Task: estimate the detailed balance with unit sticking on r²SCAN+rVV10//rev-vdW-DF2 result for Al(C2H5)2F adsorbed on the (100) facet of NiAl with Al as the terminating layer (remark: the same calculation in rev-vdW-DF2 missed its lab check on binding energies; some starts fell apart, so it may be short-lived).
Answer: log10 of the desorption rate constant in s⁻¹ (200 °C) -6.8, log10 of the desorption rate constant in s⁻¹ (300 °C) -2.4 and log10 of the desorption rate constant in s⁻¹ (400 °C) 0.6

Q: What does transition-state theory on r²SCAN+rVV10 give for the reaction Si-O + CH3OH → Si-OCH3 + H-O of one molecule with one Si-O bond in amorphous Si2N2O (at one 1.64 Å bond picked as typical, with the attacked Si bonded to 1 O and 3 N, and the leaving O to 2 Si at an angle of 128° to the bond) (remark: not checked against measurements; a learned potential made the glass; other bonds change too; the attacked bond doesn't fully break; no tunnelling or back reaction)?
A: The log10 of the rate per bond in s⁻¹ (in equilibrium with the gas at 1 bar, 400 °C) is -22.3 and the log10 of the rate per bond in s⁻¹ (in equilibrium with the gas at 1 bar, 900 °C) is -11.3.

Task: estimate the r²SCAN+rVV10 result for Mg-doped rocksalt AlN with 6.25% cation substitution and charge-compensating vacancies on 2.08% of the nitrogen sites (fully relaxed Al45Mg3N47 supercell, one special quasi-random structure).
Answer: mean Bader charge of Al 2.54 e, mean Bader charge of Mg 1.71 e and mean Bader charge of N -2.54 e

Task: estimate the PBEsol ΔSCF on r²SCAN+rVV10 geometries result for an F atom (in C4F5; bonded to C; F-C 1.29 Å; one of 3 alike) of reacted octafluorocyclobutane (split into C4F5 (on N and Si) and 3 × F (on Si)) on β-Si3N4 (0001) surface without adsorbates (0.67 nm⁻² coverage) (remark: its lab check passed, but had no case like this; the surface is metastable, as it has a lower form; other products may be lower).
Answer: core-level F 1s binding energy (from the vacuum level of the adsorbate-free surface, calibrated to one measured line) 693.88 eV

Q: What does HSE06 give for Fe replacing Ga, plus added H, near the interface of an amorphous HfO2 layer on amorphous InGaZnO4 (depth in a-InGaZnO4 = 2.9 Å, relative to interface 1) (remark: one site in one model; not checked against measurements)?
A: The passivation reaction energy (negative if exothermic) exchanging atoms with H2 molecules (Fermi level at mid-gap of amorphous InGaZnO4) is -2.12 eV.

Q: What does r²SCAN+rVV10 give for the reaction P-O + HBr → P-Br + H-O of one molecule with one P-O bond in P-doped silica glass (PSG, atomic P/Si = 1/8, Si32P4O74 supercell) (one 1.58 Å target bond screened for a low TS and a low product, attacked P coordinated by 4 O, leaving O coordinated by 1 P and 1 Si at 143° to the bond) (remark: the glass is a bond-switching model; other bonds change too; the highest of 2 saddles; a higher saddle may lie on the way)?
A: The zero-point correction to the transition-state energy (relative to the free gas and the empty glass) is 0.09 eV.

Task: estimate the HSE06 on r²SCAN geometries result for an O atom (bonded to 1 In, 1 Ga and 2 Zn; 3.16 Å from the defect) at an O vacancy holding one H (charge +1; as H on metal; the missing O was bonded to 2 In and 2 Zn; nearest metals Zn at 1.7 Å, In at 2.2 Å, In at 2.5 Å, Zn at 2.7 Å and Ga at 3.2 Å) in a-In–Ga–Zn–O with cation ratio In:Ga:Zn = 1:1:2 (remark: such values missed their lab check; a learned potential made the glass).
Answer: quadrupole coupling C_Q of ¹⁷O 4.18 MHz

Task: estimate the PBEsol result for the band of the O-H stretch of weakly hydrogen-bonded OH bonded to Si (one mode per cell) at the reacting site after the step O-H* + MoO2Cl2 → O-MoO2Cl* + HCl on OH–Si(111) with one OH on every atop site (computational cell 1.2 nm² in area) (remark: not checked against measurements; an idealized termination; the product may have lower forms; rough, from few k-points).
Answer: infrared intensity (per cell, summed over both in-plane directions) 420 km/mol

Q: What does HSE06 give for Y replacing La adjacent to Hf replacing La in A-type lanthanum oxide (ground-state structure at each charge state q) (remark: the supercell may bias an open shell's anisotropy; its two charges lie on unlike sites or axes; not checked against measurements)?
A: The transition level above the valence band top at a hydrostatic volume change of -1.5% (+1/0) is 4.903 eV, the transition level above the valence band top at a hydrostatic volume change of +1.5% (+1/0) is 4.792 eV, the transition level above the valence band top at -2% biaxial strain in the (001) plane (+1/0) is 4.865 eV, the transition level above the valence band top at -1% strain under uniaxial stress along [100] in the most favourable orientation (+1/0) is 4.804 eV and the transition level above the valence band top at +1% strain under uniaxial stress along [100] in the most favourable orientation (+1/0) is 4.802 eV.

Q: What does r2SCAN give for an In atom (bonded to 6 O; 2.59 Å from the defect) at an O vacancy holding two H (charge +2; as one H on metal and a hydroxyl; the missing O was bonded to 2 In and 2 Zn; nearest metals Zn at 1.9 Å, In at 2.4 Å, Zn at 2.7 Å, In at 2.7 Å and Zn at 3.1 Å) in amorphous indium-zinc oxide (1:2 In:Zn) (remark: not checked against measurements; a learned potential made the glass; without the cell's charged background, about 0.2 eV higher per unit of positive charge; with the core hole its sign may differ)?
A: The initial-state In 1s binding-energy shift (relative to its element's mean in the defect-free film) is 0.08 eV and the initial-state In 1s binding-energy shift (relative to the same atom without the defect) is 0.21 eV.

Task: estimate the HSE06 result for an O atom (bonded to 2 Si at 1.61 to 1.62 Å with an angle of 126°; 2.0 Å from the defect's centre; 5.3 Å into the amorphous SiO2 from the interface) at a Si dangling bond (backed by three O) with added F (charge 0; 4.6 Å into the amorphous SiO2 from the interface) in a stack of SiO2 on (110)-oriented Si (remark: one small model of the interface).
Answer: intrinsic-atomic-orbital (IAO) charge of O (ground state) -0.92 e

Task: estimate the PBEsol result for polar orthorhombic (Pca21) ZrO2 with In on 6.25% of the cation sites and compensating vacancies on 1.56% of the O sites ((111) film at 0% biaxial strain, one quasi-random Zr30In2O63 cell, lowest unconstrained path found for polarization reversal in 32 formula units) (remark: not checked against measurements).
Answer: switching barrier 28.0 meV per formula unit